Within DFT-HSE06, K2NiS2 [Cmc2_1, no. 36] is found to have a theoretical least direct gap of 3.00 eV.
Within r2SCAN+rVV10, NaNbO2F2 [Cmc2_1, no. 36] (no spin) is found to have a theoretical least direct gap of 3.59 eV.